crystal  symmetry  system  method  remark  orbital magnetoresistance with the field perpendicular to the current (three-axis average, field × mean free path = 100 T nm) [%]  orbital magnetoresistance with the field perpendicular to the current (three-axis average, field × mean free path = 1000 T nm) [%]  orbital LMR at B × MFP = 100 T nm (mean of three axes) [%]  orbital LMR at B × MFP = 1000 T nm (mean of three axes) [%]
V3GeN  Cmcm, No. 63  r2SCAN structure, axes a < c < b  r2SCAN + Boltzmann transport with a constant mean free path  not checked against measurements; a lower, magnetic state may exist  1.9  38  0.82  16
SnMo6Se8  R-3  r2SCAN structure  HSE06 + Boltzmann transport with a constant mean free path  not checked against measurements  2.8  83  1.1  19